Compound  Symmetry  Functional  Resistivity times mean free path along worst axis [×10⁻¹⁶ Ω m²]
trigonal YPt2In2  #164  r2SCAN  24.2